Computed values

* Zn₃Mo₂O₉ in P2₁/m, sulfur at the oxygen position (site 5 of 7), 1 of 36 replaced: DFT-HSE06 substitution energy 2.6 eV
* La2RhSi3 in P6/mmm, Ge substituting for Si, 1 in 12: optB88-vdW (remark: doubtful: it includes the strain energy of another functional's geometry) substitution energy 0.1 eV
* Pd3In7 in Im-3m, Sb substituting for Pd, 1 in 12: vdW-DF2 (remark: doubtful) substitution energy 1.7 eV
* ZrCuGe₂ in P4/nmm, arsenic at the germanium position (4-fold site), 1 of 16 replaced: DFT (LDA) (remark: doubtful: it includes the strain energy of another functional's geometry) substitution energy -0.6 eV
* WMo₂S₅Te in P3m1, arsenic at the tellurium position, 1 of 7 replaced: r2SCAN+rVV10 substitution energy 0.1 eV
* wolframite-type InVO₄, rhenium at the indium position, 1 of 4 replaced: DFT-r2SCAN (remark: doubtful) substitution energy 1.3 eV
* GaB5P6 in P1, Ge substituting for B (site 3 of 5), 1 in 10: DFT-r2SCAN substitution energy 2.3 eV
* B2 RuAl in Pm-3m, Mo substituting for Al, 1 in 16: DFT-PBEsol substitution energy 0.6 eV
* CdGa₄O₇ in C2/c, mercury at the gallium position (site 2 of 2), 1 of 8 replaced: DFT-PBEsol substitution energy 5.8 eV
* Hf₃Zr₂S₆Se₄ in P3m1, scandium at the zirconium position (next to 6 S), 1 of 6 replaced: rVV10 substitution energy 0.4 eV
* cubic Laves phase LaAl₂ in Fd3̄m, germanium at the aluminum position, 1 of 16 replaced: DFT-PBEsol substitution energy -0.3 eV
* Pd₅Cu₂Sb in Fmmm, lead at the antimony position, 1 of 4 replaced: PET-OMAD-S (machine-learned potential) substitution energy 0.9 eV
* Ca₂AgZn₃Sn₄ in C222, germanium at the tin position (site 3 of 3), 1 of 12 replaced: DFT-PBEsol substitution energy -0.1 eV
* MgAuAg3 in C2/c, Al substituting for Mg, 1 in 6: DFT-PBEsol substitution energy 0.4 eV
* YSi2 in P6/mmm, Ag substituting for Y, 1 in 8: DFT-HSE06 substitution energy 3.7 eV
* BaCaCuBiO₅ in P4mm, nitrogen at the oxygen position (4-fold site), 1 of 20 replaced: DFT-HSE06 (remark: doubtful: it includes the strain energy of another functional's geometry) substitution energy 3.7 eV